First-principles data

When a tin substitutional on titanium (site 2 of 3) in SrPb2Ti3O9 (space group Pm) (sublattice concentration 1/6) is calculated with mTASK, the calculated widest gap near the Fermi level is 3.299 eV and the calculated gap between filled and empty levels is 3.299 eV.

We ran HLE16 on a rhodium substitutional on copper in chalcopyrite CuGaS2 (space group I-42d) (sublattice concentration 1/8) and found that its net spin moment of the cell is 2.004 μB and its largest spin moment on one atom is 1.340 μB.